Calculated properties

crystal & symmetry & method & bulk modulus [GPa] \\
\hline
Ti3W5 & Im-3m & HSE06 & 235 \\
Zr7TaSi8 & Cm & PET-OMAD-S (machine-learned potential) & 142 \\